Relaxed structures from a DFT study of an In dangling bond (backed by two As and two O) near the interface of Al2O3 on In-terminated InAs(001)

They can include metastable forms and reference structures, such as a clean host or a free molecule. Learned potentials proposed many of the starting structures, and made any amorphous part.

A reaction's end (Al62As40H2In48O104, charge +1, net moment 1 μB), relaxed in r2SCAN:
256
Lattice="12.2171 0 0 0 12.2171 0 -0.1269 -0.2775 28.9809" pbc="T T T"
In 3.288 5.452 0.021
In 2.67 0.216 0.319
In 6.298 8.747 0.514
In 11.929 9.088 0.534
In 6.165 3.03 0.624
In 8.937 6.137 0.586
In 9.212 11.85 0.646
As 1.352 4.221 1.422
As 4.412 7.345 1.646
As 1.437 10.633 1.796
As 10.705 1.385 1.877
As 4.389 1.524 1.85
As 7.378 10.62 1.992
As 10.603 7.464 2.087
As 7.516 4.615 2.159
In 0.047 5.844 3.246
In 2.973 9.003 3.223
In 2.825 3.038 3.325
In 5.869 -0.033 3.444
In 9.131 2.962 3.392
In 9.01 9.072 3.445
In 5.857 6.075 3.515
In 12.197 12.117 3.456
As 1.455 7.491 4.804
As 7.517 1.453 4.883
As 10.671 4.479 4.896
As 4.399 10.545 4.883
As 10.581 10.606 4.922
As 1.442 1.476 4.956
As 4.349 4.483 4.954
As 7.457 7.587 4.976
In 5.969 2.965 6.421
In 9.058 6.012 6.38
In 12.104 9.001 6.372
In 2.939 12.113 6.446
In 9.023 12.13 6.432
In 12.107 2.969 6.483
In 2.901 6.059 6.485
In 5.95 9.112 6.492
As 7.497 4.521 7.931
As 1.382 10.568 7.923
As 4.46 1.435 7.983
As 10.532 1.464 7.961
As 1.379 4.527 8.018
As 10.557 7.524 7.963
As 4.442 7.563 8.02
As 7.486 10.641 8
In 12.083 -0.083 9.418
In 2.939 3.004 9.495
In 9.01 3.008 9.473
In 5.969 6.002 9.519
In 2.918 9.119 9.511
In 9 9.056 9.474
In 5.973 -0.063 9.557
In 12.038 6.005 9.552
As 10.513 10.668 10.942
As 1.381 1.45 10.977
As 7.472 1.55 11.05
As 1.383 7.566 11.024
As 4.444 4.484 11.101
As 10.523 4.452 11.116
As 7.472 7.545 11.06
As 4.434 10.623 11.085
In 12.125 9.226 12.416
In 9.021 -0.003 12.48
In 2.914 0.008 12.551
In 11.998 2.797 12.581
In 8.89 5.918 12.587
In 2.955 6.122 12.571
In 5.841 8.959 12.615
In 5.967 2.984 12.698
As 10.386 7.774 13.811
As 7.365 10.736 13.913
As 1.515 4.295 13.991
As 1.257 10.816 14.032
As 4.489 1.36 14.25
As 10.554 1.296 14.252
As 7.39 4.567 14.306
As 4.432 7.441 14.276
H 11.396 7.18 14.776
In 2.937 9.392 15.344
In 9.169 9.583 15.307
In 8.828 2.761 15.546
In 3.319 3.214 15.627
In 0.298 5.477 15.841
In 5.991 11.987 15.797
In 11.948 11.954 15.954
O 7.306 1.48 16.25
In 6.068 5.896 16.285
O 11.06 10.016 16.291
O 4.711 10.14 16.264
O 6.879 7.972 16.589
O 4.193 4.782 16.694
O 10.763 5.689 16.669
O 1.692 6.55 16.998
Al 5.316 8.695 17.074
O 1.498 -0.058 17.202
O 8.32 10.277 17.21
O 2.433 2.565 17.433
O 1.88 9.431 17.401
O 9.461 3.072 17.546
O 7.877 5.359 17.52
O 4.496 7.224 17.548
Al 9.441 6.247 17.563
O 9.491 8.036 17.636
O 11.645 1.364 17.67
Al 3.291 5.927 17.771
Al 10.802 9.255 17.849
Al 7.284 1.396 17.991
Al 1.135 1.472 18.011
Al 7.789 8.704 17.951
O 6.109 0.084 18.106
Al 1.358 7.92 18.07
Al 2.009 10.938 18.336
O 6.033 9.511 18.518
O 8.81 0.723 18.598
Al 8.812 11.211 18.603
Al 10.372 2.019 18.746
Al 8.444 4.002 18.651
O 6.975 2.931 18.82
O 12.007 8.366 18.818
O 10.519 10.725 18.803
O 3.562 11.14 18.961
Al 5.24 11.078 18.975
Al 2.937 3.049 19.08
O 2.63 4.78 19.068
O 9.588 5.619 19.264
O 2.398 7.286 19.313
O 5.47 5.115 19.449
O 7.536 7.623 19.404
O 1.688 1.904 19.703
O 11.78 3.376 19.66
O 8.151 10.102 19.834
O 0.892 11.419 19.788
Al 6.254 6.509 19.975
O 4.341 2.569 20.061
O 9.38 3.179 20.065
Al 5.857 3.546 20.062
Al 10.902 4.784 20.246
O 0.027 6.05 20.162
Al 11.335 11.486 20.152
O 10.784 0.944 20.316
Al 6.584 9.11 20.325
Al 1.78 5.605 20.425
O 5.218 7.864 20.4
Al 11.639 7.714 20.509
Al 3.497 7.838 20.559
Al 8.953 6.597 20.731
O 9.898 8.09 20.826
O 5.631 10.666 20.75
Al 0.567 2.7 20.999
O 2.967 9.366 21.217
Al 1.665 -0.096 21.295
O 7.379 6.066 21.284
Al 9.977 2.162 21.398
Al 8.999 9.704 21.394
O 3.41 -0.007 21.549
O 1.505 4.166 21.542
O 2.989 6.434 21.501
O 10.655 10.501 21.482
O 5.984 1.018 21.635
Al 4.27 1.579 21.607
O 6.712 3.551 21.606
O 10.092 5.503 21.689
O 0.323 8.204 21.886
Al 4.116 10.556 21.906
O 7.412 8.796 21.97
O 1.004 1.299 22.074
O 11.328 2.812 22.319
O 0.874 10.914 22.349
O 8.331 11.183 22.266
Al 6.626 11.688 22.277
O 8.767 1.673 22.52
Al 1.656 9.309 22.467
Al 7.034 2.13 22.628
Al 7.028 5.131 22.744
O 3.866 2.629 22.898
O 5.215 5.132 22.967
Al 3.951 6.366 22.963
O 4.805 7.868 23.101
Al 11.476 10.783 23.051
O 5.383 10.848 23.154
Al 1.356 4.563 23.304
O 0.006 5.642 23.404
Al 6.508 8.128 23.408
Al 8.977 0.127 23.531
O 10.869 0.22 23.46
Al 0.003 1.597 23.532
O 8.495 4.419 23.476
Al 10.312 5.225 23.504
O 3.024 10.362 23.562
O 7.136 0.491 23.808
Al 0.006 7.48 23.754
O 1.788 8.201 23.803
Al 4.764 3.692 23.904
O 2.744 5.504 24.023
O 7.171 6.587 23.998
O 11.559 9.386 24.103
O 6.359 2.842 24.16
O 0.95 3.108 24.212
O 10.366 6.891 24.209
Al 4.271 11.276 24.423
O 4.504 0.658 25.012
Al 2.683 9.148 25.035
O 6.549 9.054 24.975
O 8.952 11.249 24.976
Al 8.369 3.62 25.067
O 0.719 0.841 25.151
O 10.137 4.12 25.169
Al 6.49 1.251 25.34
O 4.508 4.528 25.515
O 0.308 7.518 25.633
Al 7.468 10.439 25.566
Al 3.341 5.898 25.699
O 3.577 7.699 25.718
O 8.198 1.985 25.825
Al 1.302 2.433 25.813
Al 7.308 6.379 25.795
O 4.202 10.127 25.764
Al 11.992 9.294 25.861
Al 10.438 6.96 25.966
O 1.449 10.124 25.969
O 7.276 4.593 26.123
Al 5.19 8.399 26.205
O 6.432 11.719 26.23
O 11.405 10.95 26.356
Al 0.719 11.77 26.382
O 8.748 7.073 26.493
Al 4.092 1.383 26.581
O 2.793 2.428 26.6
O 5.857 6.849 26.604
Al 9.717 11.076 26.632
O 5.638 2.237 26.661
Al 10.928 4.028 26.74
Al 5.668 4.033 26.751
O 10.665 8.516 26.821
O 0.201 3.133 26.954
O 11.36 5.725 26.975
O 8.354 9.937 26.974
O 2.245 5.657 27.052
Al 0.715 6.609 27.133
Al 5.079 10.965 27.114
Al 8.728 1.786 27.554
O 4.009 -0.023 27.704
O 9.471 0.196 27.691
O 5.464 9.385 27.733
O 10.066 2.906 27.803
Al 9.082 8.55 27.757
O 0.977 0.393 27.937
H 9.122 5.012 28.128
O 5.01 4.256 28.37
O 0.873 7.669 28.451
O 7.537 1.67 28.786
In 11.935 2.085 28.773
O 8.018 7.742 28.946
O 10.033 9.803 28.876

A reaction's end (Al62As40H2In48O104, charge +1, net moment 1 μB), relaxed in r2SCAN:
256
Lattice="12.2171 0 0 0 12.2171 0 -0.1269 -0.2775 28.9809" pbc="T T T"
In 3.29 5.444 0.013
In 2.679 0.208 0.32
In 6.301 8.733 0.507
In 11.938 9.069 0.531
In 6.169 3.024 0.62
In 8.947 6.129 0.584
In 9.22 11.841 0.646
As 1.357 4.213 1.419
As 4.414 7.335 1.641
As 1.444 10.622 1.79
As 10.713 1.376 1.878
As 4.395 1.518 1.851
As 7.378 10.612 1.982
As 10.61 7.452 2.091
As 7.522 4.609 2.154
In 0.055 5.83 3.247
In 2.976 8.992 3.217
In 2.828 3.032 3.322
In 9.138 2.957 3.386
In 9.011 9.067 3.433
In 5.876 12.174 3.437
In 5.861 6.066 3.509
In -0.01 12.107 3.451
As 1.46 7.481 4.804
As 7.524 1.446 4.873
As 10.681 4.464 4.898
As 4.405 10.535 4.875
As 10.583 10.6 4.912
As 1.446 1.469 4.955
As 4.351 4.478 4.95
As 7.462 7.581 4.966
In 5.969 2.952 6.405
In 9.069 6.011 6.366
In 12.096 8.988 6.36
In 2.951 12.107 6.434
In 9.039 12.135 6.423
In 12.112 2.953 6.493
In 2.904 6.05 6.489
In 5.949 9.098 6.482
As 7.513 4.503 7.902
As 1.374 10.57 7.898
As 4.467 1.427 7.977
As 10.537 1.45 7.981
As 1.38 4.52 8.021
As 10.552 7.521 7.962
As 4.454 7.551 8.023
As 7.492 10.638 7.976
In 12.094 12.112 9.435
In 6.01 -0.056 9.535
In 2.944 2.991 9.492
In 9.02 3.022 9.478
In 5.994 5.965 9.496
In 2.891 9.113 9.475
In 8.992 9.066 9.463
In 12.031 5.998 9.553
As 1.371 1.462 10.978
As 1.387 7.557 11.007
As 10.552 10.606 10.96
As 4.396 10.671 11.043
As 7.485 1.554 11.055
As 4.464 4.466 11.084
As 10.497 4.485 11.129
As 7.49 7.522 11.053
In 5.486 8.67 12.327
In 9.179 0.091 12.408
In 2.886 6.023 12.549
In 12.103 9.122 12.488
In 2.871 0.016 12.572
In 12.037 2.879 12.582
In 5.982 2.999 12.714
In 8.965 6.012 12.684
H 7.021 9.844 13.302
As 1.425 4.39 14.048
As 10.657 7.559 14.043
As 1.233 10.804 14.032
As 7.65 10.973 14.116
As 4.438 1.402 14.244
As 10.609 1.355 14.262
As 7.39 4.595 14.316
As 4.353 7.384 14.275
In 9.34 9.434 15.307
In 2.902 9.376 15.353
In 8.83 2.778 15.541
In 0.073 6 15.539
In 3.214 3.266 15.614
In 5.865 12.033 15.834
In 11.953 11.968 15.977
O 7.304 1.456 16.218
O 4.726 10.121 16.204
O 11.137 10.008 16.344
In 6.063 5.845 16.351
O 6.876 7.929 16.573
O 4.152 4.801 16.678
O 10.781 5.493 16.736
O 1.641 6.631 16.925
Al 5.329 8.691 17.053
O 1.498 -0.032 17.213
O 8.402 10.193 17.217
O 2.431 2.56 17.433
O 1.892 9.463 17.407
O 7.879 5.331 17.545
O 4.472 7.232 17.494
O 9.4 3.005 17.554
Al 9.481 6.173 17.561
O 9.532 7.968 17.628
O 11.624 1.343 17.693
Al 3.212 5.964 17.712
Al 7.817 8.638 17.915
Al 10.798 9.245 17.884
Al 7.301 1.384 17.962
Al 1.115 1.497 18.021
O 6.101 0.078 18.082
Al 1.351 7.951 18.055
Al 2.012 10.964 18.345
O 6.043 9.51 18.494
O 8.801 0.676 18.589
Al 8.816 11.168 18.604
Al 8.43 3.965 18.671
Al 10.324 1.968 18.755
O 6.952 2.898 18.813
O 12.022 8.384 18.846
O 10.523 10.709 18.837
O 3.576 11.15 18.945
O 2.621 4.793 19.041
Al 5.253 11.071 18.976
Al 2.934 3.063 19.07
O 9.589 5.59 19.284
O 2.412 7.288 19.27
O 5.505 5.106 19.436
O 7.546 7.617 19.397
O 1.685 1.921 19.706
O 11.766 3.369 19.703
O 0.9 11.421 19.804
O 8.148 10.105 19.858
Al 6.272 6.502 19.98
O 4.331 2.577 20.066
O 9.344 3.117 20.058
Al 5.857 3.533 20.059
Al 10.939 4.807 20.242
O 0.046 6.066 20.169
Al 11.341 11.476 20.176
O 10.775 0.925 20.334
Al 6.601 9.104 20.309
Al 1.79 5.6 20.415
O 5.228 7.859 20.382
Al 11.65 7.725 20.522
Al 3.504 7.838 20.525
Al 8.972 6.578 20.74
O 5.636 10.656 20.743
O 9.904 8.079 20.832
Al 0.575 2.699 21.014
O 2.973 9.358 21.209
Al 1.67 -0.104 21.312
O 7.393 6.069 21.293
Al 9.987 2.163 21.406
Al 9.001 9.699 21.407
O 3.417 -0.015 21.549
O 1.517 4.169 21.545
O 2.997 6.441 21.479
O 10.661 10.484 21.504
O 5.989 1.015 21.631
Al 4.273 1.575 21.605
O 6.718 3.548 21.604
O 10.113 5.486 21.695
O 0.329 8.202 21.903
Al 4.126 10.545 21.9
O 7.415 8.79 21.971
O 1.015 1.296 22.084
O 11.335 2.8 22.345
O 8.337 11.179 22.278
Al 6.634 11.687 22.278
O 0.881 10.905 22.363
O 8.777 1.675 22.535
Al 1.671 9.301 22.472
Al 7.042 2.127 22.625
Al 7.034 5.128 22.746
O 3.876 2.621 22.902
Al 3.956 6.368 22.946
O 5.219 5.131 22.957
O 4.812 7.867 23.097
O 5.39 10.844 23.15
Al 11.483 10.772 23.068
Al 1.367 4.559 23.307
O 0.017 5.636 23.415
Al 6.514 8.124 23.406
Al 8.985 0.128 23.534
O 10.879 0.211 23.474
Al 0.009 1.592 23.541
O 8.503 4.42 23.479
Al 10.326 5.213 23.51
O 3.034 10.352 23.559
O 7.138 0.489 23.809
Al 0.015 7.476 23.762
O 1.798 8.195 23.811
Al 4.773 3.692 23.898
O 2.756 5.506 24.013
O 7.172 6.583 24.003
O 11.563 9.376 24.12
O 6.371 2.845 24.16
O 0.968 3.105 24.219
O 10.375 6.882 24.217
Al 4.279 11.272 24.418
O 4.51 0.651 25.015
O 6.557 9.049 24.976
Al 2.693 9.143 25.039
O 8.957 11.252 24.979
Al 8.371 3.614 25.064
O 0.728 0.837 25.159
O 10.141 4.109 25.172
Al 6.497 1.247 25.341
O 4.516 4.526 25.511
O 0.32 7.51 25.641
Al 7.476 10.433 25.569
Al 3.349 5.896 25.691
O 3.589 7.695 25.721
O 8.203 1.98 25.828
Al 1.313 2.429 25.819
Al 7.317 6.376 25.798
O 4.21 10.124 25.762
Al 12.003 9.285 25.873
Al 10.447 6.952 25.973
O 1.459 10.118 25.977
O 7.284 4.589 26.126
Al 5.201 8.393 26.205
O 6.442 11.714 26.234
O 11.413 10.941 26.368
Al 0.727 11.764 26.388
O 8.756 7.073 26.495
Al 4.099 1.378 26.582
O 2.8 2.423 26.614
O 5.868 6.846 26.612
Al 9.724 11.081 26.626
O 5.644 2.234 26.661
Al 5.674 4.031 26.748
Al 10.932 4.019 26.742
O 10.684 8.501 26.843
O 0.205 3.123 26.958
O 2.254 5.645 27.043
O 11.367 5.714 26.978
O 8.372 9.934 26.973
Al 0.724 6.595 27.136
Al 5.086 10.961 27.112
Al 8.733 1.782 27.557
O 4.017 -0.028 27.706
O 9.481 0.193 27.695
O 5.472 9.382 27.731
O 10.071 2.901 27.81
Al 9.093 8.547 27.764
O 0.983 0.385 27.944
H 9.127 5.014 28.119
O 5.015 4.252 28.369
O 0.89 7.641 28.465
O 7.543 1.663 28.79
In 11.939 2.075 28.774
O 8.026 7.736 28.949
O 10.039 9.788 28.895

A reaction's end (Al62As40H2In48O104, charge +1, net moment 1 μB), relaxed in HSE06:
256
Lattice="12.2171 0 0 0 12.2171 0 -0.1269 -0.2775 28.9809" pbc="T T T"
In 3.296 5.463 0.013
O 10.157 10 -0.001
In 2.691 0.17 0.308
In 6.32 8.755 0.478
In 11.945 9.011 0.503
In 6.154 3.013 0.608
In 8.95 6.141 0.559
In 9.269 11.804 0.631
As 1.405 4.194 1.45
As 4.464 7.328 1.643
As 1.461 10.573 1.777
As 10.746 1.333 1.895
As 4.408 1.484 1.854
As 7.426 10.591 1.989
As 7.553 4.582 2.128
As 10.633 7.409 2.092
In 0.087 5.792 3.233
In 3.012 8.964 3.197
In 2.871 3.004 3.326
In 9.161 2.922 3.356
In 9.057 9.036 3.418
In 0.029 12.056 3.438
In 5.91 12.152 3.417
In 5.913 6.049 3.484
As 1.509 7.436 4.788
As 1.489 1.419 4.933
As 7.565 1.407 4.865
As 4.414 4.45 4.931
As 10.716 4.411 4.874
As 7.519 7.541 4.949
As 4.457 10.495 4.855
As 10.632 10.553 4.91
In 9.112 5.953 6.344
In 12.167 8.949 6.35
In 6.025 2.926 6.395
In 2.993 12.058 6.408
In 9.076 12.081 6.413
In 12.145 2.889 6.461
In 2.957 6.002 6.473
In 6.022 9.069 6.457
As 4.526 1.369 7.929
As 7.573 4.454 7.899
As 10.618 7.457 7.909
As 1.443 10.526 7.888
As 10.586 1.388 7.956
As 1.436 4.434 7.971
As 4.536 7.503 7.969
As 7.553 10.584 7.978
In 9.088 8.992 9.447
In 3.023 9.084 9.441
In 12.131 12.047 9.429
In 2.983 2.891 9.461
In 9.061 2.937 9.473
In 6.062 5.947 9.49
In 12.079 5.911 9.497
In 6.042 12.116 9.533
As 1.498 7.471 10.837
As 10.619 10.535 10.947
As 1.417 1.374 10.97
As 7.556 1.458 11.043
As 4.536 4.373 10.983
As 7.59 7.469 11.01
As 4.484 10.611 11.033
As 10.572 4.386 11.079
In 2.962 5.951 12.401
In 0.033 9.002 12.361
In 6.03 9.014 12.506
In 9.112 12.092 12.48
In 2.963 -0.039 12.576
In 12.102 2.807 12.59
In 9.102 5.987 12.633
In 6.012 2.919 12.658
As 4.387 7.51 13.903
As 10.842 7.5 13.895
As 7.497 10.663 13.935
As 1.446 4.434 13.967
As 1.419 10.56 13.975
As 10.653 1.217 14.188
As 4.452 1.407 14.22
As 7.462 4.534 14.2
In 9.207 9.155 15.173
In 8.765 2.582 15.385
In 0.015 5.95 15.539
In 3.175 3.302 15.558
In 5.717 6.015 15.642
H 8.259 7.695 15.601
In 2.94 9.142 15.55
In 12.012 11.66 15.734
In 5.881 11.888 15.724
O 7.195 1.327 16.007
O 4.75 10.087 16.106
O 10.991 9.902 16.263
O 4.004 5.029 16.512
O 10.9 5.13 16.751
O 6.411 7.557 16.894
O 1.396 6.726 16.98
O 3.795 7.709 17.115
O 1.172 0.067 17.224
Al 5.186 8.767 17.204
O 8.331 9.793 17.274
O 2.379 2.608 17.351
O 8.924 2.655 17.422
O 1.74 9.623 17.477
Al 3.034 6.121 17.602
O 9.74 7.712 17.594
Al 7.958 8.061 17.61
Al 7.258 1.353 17.779
O 11.451 1.774 17.787
O 8.16 5.319 17.81
Al 9.8 5.938 17.752
O 6.005 0.07 17.927
Al 0.917 1.676 17.942
Al 10.719 9.191 17.854
Al 1.319 8.074 18.136
O 8.655 0.452 18.442
Al 1.85 11.141 18.388
Al 8.67 10.949 18.539
Al 8.207 3.77 18.575
O 5.718 9.625 18.598
Al 9.979 1.746 18.714
O 6.716 2.782 18.738
O 10.43 10.662 18.804
O 11.987 8.455 18.912
O 3.424 11.466 18.901
Al 2.923 3.135 18.976
O 2.607 4.874 18.954
Al 5.098 11.231 18.99
O 2.444 7.351 19.286
O 7.556 7.699 19.322
O 5.533 5.125 19.438
O 10.019 5.884 19.495
O 1.581 2.13 19.6
O 9.199 3.031 19.857
Al 6.374 6.506 19.923
O 0.779 11.533 19.874
O 8.031 10.218 19.957
O 4.223 2.644 20.09
Al 5.794 3.538 20.057
Al 6.562 9.163 20.202
Al 11.187 11.512 20.158
O 10.611 0.937 20.305
O 0.233 6.188 20.334
O 5.261 7.827 20.346
Al 1.938 5.69 20.426
O 11.537 3.398 20.47
Al 11.136 5.046 20.547
Al 3.556 7.914 20.547
Al 11.63 7.826 20.57
O 5.535 10.787 20.757
Al 9.069 6.615 20.853
Al 0.814 2.797 21.045
O 9.888 8.164 20.959
O 2.969 9.422 21.23
O 7.466 6.081 21.263
Al 1.533 -0.056 21.41
Al 10.088 2.394 21.364
Al 8.918 9.738 21.434
O 3.09 6.511 21.494
O 10.597 10.539 21.525
O 3.288 0.092 21.611
Al 4.224 1.65 21.645
O 6.692 3.587 21.583
O 1.702 4.23 21.573
O 5.921 1.092 21.658
O 10.122 5.534 21.883
O 7.348 8.812 21.935
Al 4.077 10.659 21.92
O 0.296 8.284 21.963
O 0.826 1.398 22.103
Al 6.592 11.747 22.245
O 8.764 1.679 22.348
O 8.267 11.172 22.346
Al 1.655 9.341 22.507
O 0.84 10.937 22.453
Al 7.071 2.18 22.609
Al 7.083 5.151 22.729
O 3.833 2.707 22.936
O 10.989 2.972 22.916
O 5.277 5.173 22.997
Al 4.03 6.411 22.96
O 4.825 7.919 23.147
Al 11.419 10.77 23.093
O 5.354 10.939 23.162
Al 8.976 0.204 23.442
Al 1.497 4.582 23.356
O 0.13 5.62 23.419
Al 6.532 8.159 23.383
O 10.848 0.217 23.502
O 8.465 4.351 23.524
Al 12.066 1.698 23.644
Al 10.444 4.978 23.595
O 3.012 10.402 23.593
O 7.153 0.588 23.788
Al 0.021 7.441 23.8
O 1.788 8.235 23.836
Al 4.791 3.739 23.915
O 2.843 5.574 24.038
O 7.226 6.628 23.978
O 6.346 2.862 24.184
O 11.498 9.381 24.172
O 1.071 3.139 24.268
O 10.479 6.745 24.296
Al 4.263 11.312 24.442
O 8.932 11.348 24.949
O 6.572 9.091 24.963
O 4.492 0.683 25.056
Al 8.338 3.637 25.125
Al 2.667 9.181 25.061
O 0.62 0.905 25.237
Al 6.492 1.291 25.331
O 10.076 4.151 25.333
O 4.502 4.524 25.548
Al 7.493 10.473 25.535
Al 3.414 5.96 25.718
O 0.388 7.536 25.689
Al 7.322 6.409 25.767
O 3.574 7.759 25.761
O 4.212 10.158 25.777
O 8.177 2.019 25.9
Al 1.314 2.46 25.869
Al 11.989 9.28 25.893
Al 10.457 6.901 26.023
O 1.437 10.16 26.002
O 7.259 4.633 26.164
Al 5.207 8.445 26.161
O 6.455 11.739 26.221
O 11.386 10.925 26.424
Al 0.68 11.786 26.41
O 5.843 6.876 26.541
O 8.755 7.104 26.496
Al 9.705 11.186 26.542
Al 4.105 1.387 26.625
O 5.641 2.248 26.705
O 2.762 2.365 26.734
Al 5.668 4.042 26.765
Al 10.916 4.037 26.856
O 10.741 8.437 26.929
O 8.441 9.964 26.924
O 0.198 3.139 27.022
O 2.312 5.671 27.07
O 11.415 5.718 27.054
Al 5.115 10.983 27.103
Al 0.765 6.611 27.164
Al 8.725 1.8 27.607
O 4.052 -0.03 27.748
O 9.485 0.211 27.715
O 5.511 9.404 27.717
Al 9.113 8.567 27.75
O 10.082 2.889 27.921
O 0.958 0.356 27.999
H 9.15 5.028 28.098
O 5.019 4.262 28.397
O 0.958 7.572 28.557
O 7.551 1.657 28.849
In 11.95 2.051 28.795
O 8.032 7.738 28.936
